DFT results

1. orthorhombic MoSrO4 (Cmcm), (100) surface, film thickness 3.8 Å: SevenNet-l3i5 (machine-learned potential) surface energy 0.28 J/m2
2. alpha-FeSi2, rhenium dopant on a silicon site, 1 of 16 replaced: r²SCAN lattice constant a 2.670 Å, lattice constant c 5.212 Å, mean distance from the doped site to its 5 nearest neighbours 2.492 Å, change in volume per atom 1.248 %
3. monoclinic NiPd2VGe2 (P21/m), (001) surface, film thickness 21.6 Å: r²SCAN (remark: doubtful) density of states within about 0.2 eV of the Fermi level 0.488 states/eV per atom, spin polarisation near the Fermi level 8.23 %, largest spin moment on one atom 2.274 μB
4. monoclinic Ga3P2As (C2/m), (001) surface, film thickness 10.0 Å: HSE (remark: doubtful: it includes the strain energy of another functional's geometry) surface energy 1.11 J/m2
5. rhombohedral HfBaAs2 (R-3m), neutral arsenic-site vacancy, relative to the pure elements, supercell of 28 atoms: r²SCAN defect formation energy 3.21 eV
6. orthorhombic AlPd2 (Pnma): WC density of states within about 0.4 eV of the Fermi level 0.365 states/eV per atom
7. orthorhombic Ni2CoRuSi8 (Fmmm), zinc dopant on a nickel site, 1 of 4 replaced: HISS density of states within about 0.4 eV of the Fermi level 0.173 states/eV per atom
8. orthorhombic CuTi5 (Cmmm), nickel dopant on a copper site, 1 of 6 replaced: r2SCAN+rVV10 substitution energy -0.30 eV
9. orthorhombic CoFe7B4 (Amm2), neutral cobalt on the boron site, 36-atom host supercell: r2SCAN+rVV10 density of states within about 0.4 eV of the Fermi level 0.499 states/eV per atom, spin polarisation near the Fermi level -41.92 %, net spin moment of the cell 55.28 μB, largest spin moment on one atom 2.713 μB
10. monoclinic MnV10 (C2/m), (100) surface, film thickness 13.7 Å: HSE density of states within about 0.2 eV of the Fermi level 0.918 states/eV per atom
11. BaSrCa6Se8 (Imm2): SOGGA mean electron mass 0.38 m_e
12. tetragonal CuY2La (P4/mmm), (110) surface, film thickness 9.9 Å: mBEEF density of states within about 0.2 eV of the Fermi level 1.169 states/eV per atom
13. orthorhombic Zr5Ge2Sb (Fmmm), neutral antimony on the germanium site, 32-atom host supercell: r²SCAN mean outward shift of the defect site's first shell of neighbours 0.069 Å, largest shift of a host atom 0.119 Å
14. L12 Al3Pu, neutral plutonium-site vacancy, Pu-rich limit, 32-atom supercell: AM05 (remark: not the ground state; doubtful: it includes the strain energy of another functional's geometry) defect formation energy 2.82 eV
15. tetragonal Bi4AgPd3Sr2 (P-4m2), neutral strontium-site vacancy, relative to the pure elements, supercell of 30 atoms: MACE-MPA-0 (machine-learned potential) defect formation energy 2.93 eV
16. trigonal Sn2PbSe2Te (P3m1): GGA-PBEsol lowest optical phonon at the zone centre (negative if imaginary) 39.02 cm⁻¹
17. tetragonal NiRh3 (I4/mmm), neutral nickel-site vacancy, 32-atom host supercell: r²SCAN density of states within about 0.4 eV of the Fermi level 1.217 states/eV per atom, spin polarisation near the Fermi level -15.86 %, net spin moment of the cell 12.99 μB, largest spin moment on one atom 1.005 μB
18. orthorhombic ordered SnS0.5Se1.5 (Pmn21), two-dimensional (2D) nanosheet, 1-layer slab: PET-OMat-S+D3(BJ) (machine-learned potential) cleavage energy 0.35 J/m2
19. monoclinic InCu2Se2S (Cc), (010) surface, film thickness 17.6 Å: HSE (remark: doubtful: it includes the strain energy of another functional's geometry) surface energy 0.44 J/m2
20. NaLaNiWO6 (P21/m): GGA-PBEsol lattice constant a 5.490 Å, lattice constant b 5.453 Å, lattice constant c 7.774 Å
21. rhombohedral AuBa2P (R3m): r²SCAN (remark: doubtful) hole mass (harmonic mean over directions) 4.633 m_e
22. rhombohedral VLa2MgO6 (R-3), neutral oxygen-site vacancy, 30-atom host supercell: TASK net spin moment of the cell 5 μB, largest spin moment on one atom 1.769 μB
23. La2WN4 (Fddd), (010) surface, 10.6 Å film: r²SCAN surface energy 1.35 J/m2
24. rhombohedral Ag2PdBa (R-3m), (11-20) surface, film thickness 9.3 Å: HSE work function 3.25 eV
25. tetragonal TiRbCs2F6 (I4/m), sulfur dopant on a fluorine site (6-fold site), 1 of 18 replaced: GGA-PBEsol substitution energy 2.42 eV
26. monoclinic TlWOBr4 (C2/m), neutral oxygen-site vacancy, 28-atom host supercell: HSE03+SOC density of states within about 0.4 eV of the Fermi level 0.416 states/eV per atom
27. TlCu2BiCl6 (R-3): SCAN0 calculated widest gap near the Fermi level 4.187 eV, calculated gap between filled and empty levels 4.187 eV
28. tetragonal Ga4Ag5 (I4/mmm), (110) surface, film thickness 14.0 Å: r²SCAN mean distance to the nearest neighbour 2.802 Å, distance between the film's outermost nuclei 12.04 Å, shortest distance between two atoms 2.770 Å
29. B2NP (Pmn21), (100) surface, 12.9 Å film: HSE surface energy -0.09 J/m2
30. monoclinic InNiCoSb (P21), (100) surface, film thickness 9.7 Å: WC (remark: doubtful: it includes the strain energy of another functional's geometry) surface energy 0.92 J/m2
31. monoclinic Sn2CaGe2O9 (C2): HSE calculated band gap 4.15 eV
32. GeP, neutral Ge-on-P antisite in a sheet, 48-atom cell: r²SCAN (remark: doubtful: a missing or small moment may come from starting with too little spin, or none) work function 5.70 eV